{"compound": "ordered Ga0.5Al0.125In0.375P", "space_group": "Pm", "method": "HSE06 hybrid DFT", "remark": "doubtful: it includes the strain energy of another functional's geometry", "mixing enthalpy with respect to Pm GaAlP2 and Pm GaInP2 [meV/atom]": 1.950}